First-principles data

With DFT (r2SCAN), we obtain for the (111) surface of Ta3W2SiB2 (space group I4cm) a surface energy σ of 3.27 J m⁻².
Calculations on NiGe(001) [Pnma] on a CaO(100) [Fm-3m] substrate with r²SCAN+rVV10 (remark: this method failed a lab check: work of separation) yield an interfacial work of separation of 1.05 J m⁻².
With DFT (LDA), we obtain for TmNi2RuBe2(041) surface (space group Cmmm) (NM calculation) a work function of 4.43 eV.
With r²SCAN+rVV10 with HSE06 band edges, we obtain for P4/nmm PbClF(001) on Fm-3m SrF2(111) a barrier height for holes going from PbClF to SrF2 of 1.96 eV and a barrier height for electrons going from SrF2 to PbClF of -2.82 eV.
With r²SCAN+rVV10, we obtain for Zr2Si(001) [I4/mcm] on a MgF2(100) [P42/mnm] substrate a minimum atom–atom distance between film and substrate of 2.24 Å and an interface dipole potential of 0.106 eV.
Calculations on a La2O3(0001) [P-3m1]/Ac2O3(0001) [P-3m1] stack, fit 2 with r²SCAN+rVV10 with HSE06 band edges yield a barrier height for holes going from La2O3 to Ac2O3 of -0.157 eV and a barrier height for electrons going from Ac2O3 to La2O3 of 0.236 eV.
With r²SCAN+rVV10 with HSE06 band edges, we obtain for a SrO(100) [Fm-3m]/InP(100) [F-43m] stack a barrier height for holes going from SrO to InP of -2.11 eV and a barrier height for electrons going from InP to SrO of 1.28 eV.
With r²SCAN+rVV10, we obtain for CaF2(111) [Fm-3m] on a ScAl3N4(010) [Cm] [wurtzite (11-20)] substrate an interfacial work of separation of 1.01 J m⁻², a minimum atom–atom distance between film and substrate of 1.77 Å and an interface dipole potential of -0.684 eV.
Calculations on IrO2(100) [P42/mnm] on a Ca2Ta2O7(110) [Fd-3m] substrate with r²SCAN+rVV10 (remark: this method failed a lab check: work of separation) yield an interfacial work of separation of 1.09 J m⁻².
Calculations on Hf2OsZn (space group Fm-3m) with DFT (r2SCAN) yield a net spin moment of 0.00 Bohr magnetons per atom.
With r²SCAN+rVV10 with HSE06 band edges, we obtain for a Co2FeAl(110) [Fm-3m]/SiC2N4(110) [Pn-3m] Schottky contact (remark: this method failed a lab check: a barrier's change between two metals on one substrate) an E_c − E_F at the interface of 2.53 eV and an E_F − E_v at the interface of 3.03 eV.
Calculations on CdS(110) [F-43m] on a CaS(100) [Fm-3m] substrate with r²SCAN+rVV10 yield an interfacial work of separation of 0.699 J m⁻², a minimum atom–atom distance between film and substrate of 2.69 Å and an interface dipole potential of 1.64 eV.